DFT results

With DFT (PBEsol), we obtain for Mg2SbN3 [C2/c] a G_Hill of 66.07 GPa, a Young's modulus E in the Hill approximation of 169.4 GPa, a Poisson's ratio (Hill) of 0.282, a longitudinal acoustic velocity (polycrystalline average) of 6.863 km s⁻¹ and a transverse acoustic velocity vT in polycrystalline form of 3.780 km s⁻¹.
With r2SCAN meta-GGA, we obtain for GaPdHf [P-62m] a G_Hill of 69.71 GPa, a Young's modulus E in the Hill approximation of 182.2 GPa, a single-crystal elastic constant C11 of 254.3 GPa, a single-crystal elastic constant C12 of 105.7 GPa, a single-crystal elastic constant C13 of 129.2 GPa and a single-crystal elastic constant C33 of 189.1 GPa.
Calculations on Pt2PdCo3 [Amm2] with EAM (force field) yield a G_Hill of 49.14 GPa, a Young's modulus E in the Hill approximation of 137.2 GPa, a Poisson's ratio (Hill) of 0.395, a longitudinal acoustic velocity (polycrystalline average) of 4.411 km s⁻¹, a transverse acoustic velocity vT in polycrystalline form of 1.835 km s⁻¹ and a ΘD (elastic) of 264.4 K.
Calculations on C10H10F2CdN6O2 [P-1] with rVV10 yield a G_Hill of 8.33 GPa, a Young's modulus E in the Hill approximation of 22.24 GPa and a Poisson's ratio (Hill) of 0.335.
With MACE-MPA-0 (machine-learned potential), we obtain for ZnRh2Ca2 [Immm] a G_Hill of 26.00 GPa, a Young's modulus E in the Hill approximation of 68.62 GPa, a Poisson's ratio (Hill) of 0.320, a longitudinal acoustic velocity (polycrystalline average) of 4.186 km s⁻¹, a transverse acoustic velocity vT in polycrystalline form of 2.155 km s⁻¹ and a ΘD (elastic) of 261.1 K.
Calculations on Fe2Pt2MnNi2 [C2/m] with PET-OMat-S (machine-learned potential) yield a G_Hill of 124.6 GPa, a Young's modulus E in the Hill approximation of 338.8 GPa, a Poisson's ratio (Hill) of 0.360, a longitudinal acoustic velocity (polycrystalline average) of 6.517 km s⁻¹, a transverse acoustic velocity vT in polycrystalline form of 3.051 km s⁻¹ and a ΘD (elastic) of 447.3 K.
Calculations on AlGaAu2Sr [I-4m2] with MACE-MPA-0 (machine-learned potential) yield a G_Hill of 20.69 GPa, a Young's modulus E in the Hill approximation of 55.71 GPa, a single-crystal elastic constant C11 of 83.90 GPa, a single-crystal elastic constant C12 of 37.99 GPa, a single-crystal elastic constant C13 of 55.02 GPa and a single-crystal elastic constant C33 of 85.93 GPa.
With MACE-MPA-0+D3(BJ) (machine-learned potential), we obtain for PbZn7O8 [P3m1] a G_Hill of 23.79 GPa, a Young's modulus E in the Hill approximation of 66.59 GPa, a single-crystal elastic constant C11 of 146.7 GPa, a single-crystal elastic constant C12 of 97.82 GPa, a single-crystal elastic constant C13 of 85.88 GPa and a single-crystal elastic constant C33 of 162.7 GPa.
With PET-OMat-S (machine-learned potential), we obtain for La2Ru2GaSi [P4mm] a G_Hill of 28.97 GPa, a Young's modulus E in the Hill approximation of 74.23 GPa, a single-crystal elastic constant C11 of 140.9 GPa, a single-crystal elastic constant C12 of 57.06 GPa, a single-crystal elastic constant C13 of 29.29 GPa and a single-crystal elastic constant C33 of 57.91 GPa.
Calculations on Fe9PdMn2 [P4/mmm] with SevenNet-l3i5 (machine-learned potential) yield a G_Hill of 60.22 GPa, a Young's modulus E in the Hill approximation of 160.5 GPa, a single-crystal elastic constant C11 of 291.3 GPa, a single-crystal elastic constant C12 of 49.94 GPa, a single-crystal elastic constant C13 of 145.0 GPa and a single-crystal elastic constant C33 of 177.5 GPa.
With PET-OMat-S+D3(BJ) (machine-learned potential), we obtain for Zn6TeS5 [P31m] a G_Hill of 29.15 GPa, a Young's modulus E in the Hill approximation of 76.73 GPa, a single-crystal elastic constant C11 of 110.6 GPa, a single-crystal elastic constant C12 of 53.93 GPa, a single-crystal elastic constant C13 of 40.14 GPa and a single-crystal elastic constant C33 of 136.3 GPa.
Calculations on Ca5Cd4Sn [P4/mmm] with MACE-MPA-0 (machine-learned potential) yield a G_Hill of 18.06 GPa, a Young's modulus E in the Hill approximation of 44.95 GPa, a single-crystal elastic constant C11 of 43.16 GPa, a single-crystal elastic constant C12 of 21.43 GPa, a single-crystal elastic constant C13 of 22.45 GPa and a single-crystal elastic constant C33 of 44.83 GPa.
With SevenNet-l3i5 (machine-learned potential), we obtain for HfWCSi [R3m] a G_Hill of 61.59 GPa, a Young's modulus E in the Hill approximation of 166.8 GPa, a single-crystal elastic constant C11 of 255.7 GPa, a single-crystal elastic constant C12 of 113.2 GPa, a single-crystal elastic constant C13 of 183.6 GPa and a single-crystal elastic constant C33 of 307.4 GPa.
With r2SCAN meta-GGA, we obtain for Eu2Cs2AsSb [P4mm] a G_Hill of 8.00 GPa, a Young's modulus E in the Hill approximation of 20.81 GPa, a single-crystal elastic constant C11 of 32.80 GPa, a single-crystal elastic constant C12 of 6.22 GPa, a single-crystal elastic constant C13 of 12.50 GPa and a single-crystal elastic constant C33 of 28.44 GPa.
With PET-OMAD-S (machine-learned potential), we obtain for Zr3AlTe [Cmcm] a G_Hill of 32.66 GPa, a Young's modulus E in the Hill approximation of 86.44 GPa, a Poisson's ratio (Hill) of 0.323, a longitudinal acoustic velocity (polycrystalline average) of 4.563 km s⁻¹, a transverse acoustic velocity vT in polycrystalline form of 2.331 km s⁻¹ and a ΘD (elastic) of 270.8 K.
With DFT-LDA, we obtain for Li6AsBi [P-6m2] a G_Hill of 26.19 GPa, a Young's modulus E in the Hill approximation of 62.09 GPa, a single-crystal elastic constant C11 of 79.84 GPa, a single-crystal elastic constant C12 of 21.09 GPa and a single-crystal elastic constant C13 of 2.15 GPa.
With PET-OMAD-S (machine-learned potential), we obtain for CuPdCa2P2 [P-6m2] a G_Hill of 41.83 GPa, a Young's modulus E in the Hill approximation of 107.0 GPa, a single-crystal elastic constant C11 of 178.4 GPa, a single-crystal elastic constant C12 of 85.75 GPa, a single-crystal elastic constant C13 of 39.49 GPa and a single-crystal elastic constant C33 of 96.85 GPa.
Calculations on Ni2Ir2Ge3Si [Pm] with PET-OMat-S (machine-learned potential) yield a G_Hill of 68.74 GPa, a Young's modulus E in the Hill approximation of 179.2 GPa, a Poisson's ratio (Hill) of 0.304, a longitudinal acoustic velocity (polycrystalline average) of 4.804 km s⁻¹, a transverse acoustic velocity vT in polycrystalline form of 2.551 km s⁻¹ and a ΘD (elastic) of 346.5 K.
With DFT (PBEsol), we obtain for GaInCu2Ag2Sc2 [P-4m2] (remark: doubtful) a G_Hill of 33.92 GPa, a Young's modulus E in the Hill approximation of 92.14 GPa, a Poisson's ratio (Hill) of 0.358, a longitudinal acoustic velocity (polycrystalline average) of 4.447 km s⁻¹, a transverse acoustic velocity vT in polycrystalline form of 2.090 km s⁻¹ and a ΘD (elastic) of 275.1 K.
With MACE-MPA-0 (machine-learned potential), we obtain for AlFe14Mn [Cmmm] a G_Hill of 86.88 GPa, a Young's modulus E in the Hill approximation of 222.8 GPa, a Poisson's ratio (Hill) of 0.282, a longitudinal acoustic velocity (polycrystalline average) of 6.138 km s⁻¹, a transverse acoustic velocity vT in polycrystalline form of 3.381 km s⁻¹ and a ΘD (elastic) of 492.8 K.
Calculations on Pb2Li2Se3 [C2/m] with r2SCAN meta-GGA yield a G_Hill of 16.02 GPa, a Young's modulus E in the Hill approximation of 39.09 GPa, a Poisson's ratio (Hill) of 0.220, a longitudinal acoustic velocity (polycrystalline average) of 2.710 km s⁻¹ and a transverse acoustic velocity vT in polycrystalline form of 1.624 km s⁻¹.
With PET-OMAD-S (machine-learned potential), we obtain for CdCaBaSb2 [Cmc21] a G_Hill of 22.57 GPa, a Young's modulus E in the Hill approximation of 55.87 GPa, a Poisson's ratio (Hill) of 0.238, a longitudinal acoustic velocity (polycrystalline average) of 3.441 km s⁻¹, a transverse acoustic velocity vT in polycrystalline form of 2.019 km s⁻¹ and a ΘD (elastic) of 209.9 K.
Calculations on AlAgCuTa [F-43m] with MACE-MPA-0 (machine-learned potential) yield a G_Hill of 26.98 GPa, a Young's modulus E in the Hill approximation of 76.44 GPa, a single-crystal elastic constant C11 of 155.0 GPa, a single-crystal elastic constant C12 of 150.9 GPa, a single-crystal elastic constant C44 of 80.37 GPa and a Poisson's ratio (Hill) of 0.416.
With PET-OMat-S (machine-learned potential), we obtain for Ga2In2ScN5 [R3m] a G_Hill of 60.89 GPa, a Young's modulus E in the Hill approximation of 158.8 GPa, a single-crystal elastic constant C11 of 229.3 GPa, a single-crystal elastic constant C12 of 87.66 GPa, a single-crystal elastic constant C13 of 76.45 GPa and a single-crystal elastic constant C33 of 276.5 GPa.
With PET-OMat-S (machine-learned potential), we obtain for CuAgCdSiSe2Te2 [C2] a G_Hill of 17.42 GPa, a Young's modulus E in the Hill approximation of 46.53 GPa, a Poisson's ratio (Hill) of 0.336, a longitudinal acoustic velocity (polycrystalline average) of 3.588 km s⁻¹, a transverse acoustic velocity vT in polycrystalline form of 1.784 km s⁻¹ and a ΘD (elastic) of 197.5 K.
Calculations on BeCN2 [I-42d] with DFT (PBEsol) yield a G_Hill of 52.37 GPa, a Young's modulus E in the Hill approximation of 135.2 GPa, a single-crystal elastic constant C11 of 126.4 GPa, a single-crystal elastic constant C12 of 41.53 GPa and a single-crystal elastic constant C13 of 107.6 GPa.
With PET-OMat-S (machine-learned potential), we obtain for MnNi [Cmmm] a G_Hill of 81.31 GPa, a Young's modulus E in the Hill approximation of 210.2 GPa, a Poisson's ratio (Hill) of 0.292, a longitudinal acoustic velocity (polycrystalline average) of 5.796 km s⁻¹, a transverse acoustic velocity vT in polycrystalline form of 3.140 km s⁻¹ and a ΘD (elastic) of 463.0 K. In the lab, MnNi (L1_0, P4/mmm) shows a Debye temperature of 422 K (calorimetric, low-temperature specific heat).
With SevenNet-0 (machine-learned potential), we obtain for GaMn2Ti [Fm-3m] (on the lattice of TiRu2Ga) a G_Hill of 21.20 GPa, a Young's modulus E in the Hill approximation of 58.47 GPa, a single-crystal elastic constant C11 of 90.93 GPa, a single-crystal elastic constant C12 of 75.18 GPa, a single-crystal elastic constant C44 of 40.08 GPa and a Poisson's ratio (Hill) of 0.379.
With PET-OMat-S (machine-learned potential), we obtain for Hg2Cd3S4Te [Imm2] a G_Hill of 14.65 GPa, a Young's modulus E in the Hill approximation of 39.86 GPa, a Poisson's ratio (Hill) of 0.360, a longitudinal acoustic velocity (polycrystalline average) of 3.390 km s⁻¹, a transverse acoustic velocity vT in polycrystalline form of 1.586 km s⁻¹ and a ΘD (elastic) of 174.3 K.
With PET-OMat-S (machine-learned potential), we obtain for PtCo3Ni3Mn [P4mm] a G_Hill of 89.04 GPa, a Young's modulus E in the Hill approximation of 226.4 GPa, a single-crystal elastic constant C11 of 244.2 GPa, a single-crystal elastic constant C12 of 135.4 GPa, a single-crystal elastic constant C13 of 124.9 GPa and a single-crystal elastic constant C33 of 228.4 GPa.
With SevenNet-0 (machine-learned potential), we obtain for Co5Cr2Ta [Cmmm] a G_Hill of 55.51 GPa, a Young's modulus E in the Hill approximation of 152.1 GPa, a Poisson's ratio (Hill) of 0.370, a longitudinal acoustic velocity (polycrystalline average) of 5.112 km s⁻¹, a transverse acoustic velocity vT in polycrystalline form of 2.323 km s⁻¹ and a ΘD (elastic) of 343.5 K.
With DFT (PBEsol), we obtain for PbN3Cl [P21/m] a G_Hill of 20.99 GPa, a Young's modulus E in the Hill approximation of 54.84 GPa, an optical transition energy (median) of 5.208 eV, a Poisson's ratio (Hill) of 0.306 and a longitudinal acoustic velocity (polycrystalline average) of 3.636 km s⁻¹.